First-principles data

Calculations on the (112̄0) facet of CuPt-ordered AlGaAs₂ (6.1-Å-thick slab) with PET-OMat-S (machine-learned potential) yield a surface energy of 0.67 J/m2.
With TPSS, we obtain for the (110) facet of Li₃Sb (Fm3̄m, cubic) (18.5-Å-thick slab) (remark: doubtful: it includes the strain energy of another functional's geometry) a surface energy of 0.58 J/m2.
Calculations on the (101) surface of RuNiSi4 (P4/mmm) (6.4 Å film) with MACE-MPA-0 (machine-learned potential) yield a surface energy of 1.12 J/m2.
With PBE, we obtain for the (010) facet of HfSiO₄ (Cmmm, orthorhombic) (13.0-Å-thick slab) (remark: doubtful: it includes the strain energy of another functional's geometry) a surface energy of 1.25 J/m2.
With PET-OMat-S (machine-learned potential), we obtain for the (112̄0) facet of AlAg (R3̄m, rhombohedral) (8.8-Å-thick slab) a surface energy of 0.83 J/m2.
With MEAM (force field), we obtain for the (101) facet of D0c AlPt₃ (8.9-Å-thick slab) (remark: doubtful) a surface energy of 1.77 J/m2.
With optB88-vdW, we obtain for the (10-10) surface of NiAs-type PtSn (P63/mmc) (10.7 Å film) (remark: doubtful: it includes the strain energy of another functional's geometry) a surface energy of 1.10 J/m2.
Calculations on the (100) facet of Al₅PAs₄ (I4̄, tetragonal) (17.8-Å-thick slab) with r2SCAN (remark: doubtful: it includes the strain energy of another functional's geometry) yield a surface energy of 1.61 J/m2.
Calculations on the (112̄0) facet of 3R-CuLaO₂ (7.6-Å-thick slab) with PET-MAD-S 1.6 (machine-learned potential) yield a surface energy of 0.82 J/m2.
Calculations on the (100) surface of VWC (Pmn21) (4.4 Å film) with PBE yield a surface energy of 3.41 J/m2.
Calculations on the (112̄0) facet of Ga₂In₃P₄As (R3m, rhombohedral) (6.2-Å-thick slab) with LDA (remark: doubtful: it includes the strain energy of another functional's geometry) yield a surface energy of 0.85 J/m2.
With PBE, we obtain for the (100) facet of Ca₂Sr₂SiGe (Pmn2₁, orthorhombic) (9.8-Å-thick slab) (remark: doubtful: it includes the strain energy of another functional's geometry) a surface energy of 0.82 J/m2.